Computed values

* double perovskite Ba₂YUO₆: r2SCAN density 6.93 g/cm³, energy above competing phases 23 meV/atom, cohesive energy 6.62 eV/atom
* RbTlTe [P31m]: r2SCAN+rVV10 density 5.96 g/cm³, energy above competing phases 13 meV/atom, cohesive energy 2.68 eV/atom
* cubic Th₃Ni₃Sb₄ [I4̄3d, cubic]: r2SCAN+rVV10 density 10.28 g/cm³, energy above competing phases -190 meV/atom, cohesive energy 5.51 eV/atom
* CdTeF6 [R-3]: r2SCAN density 4.50 g/cm³, energy above competing phases 107 meV/atom, cohesive energy 3.30 eV/atom